a-InGaZnO$_4$ obtained at a quenching rate of 3 K ps⁻¹, Zn atom (bonded to 4 O; 3.64 Å from the defect) at an O vacancy (charge 0; the missing O was bonded to 1 In, 1 Ga and 1 Zn; nearest metals In at 1.7 Å, Zn at 2.0 Å, Ga at 2.1 Å, Zn at 2.8 Å and Ga at 3.1 Å)
functional: HSE06 on r²SCAN geometries
remark: such values missed their lab check; a learned potential made the glass; it may ionize in a larger cell; the sign means little, as η is near 1
zinc-67 quadrupolar coupling C_Q: -24.1 MHz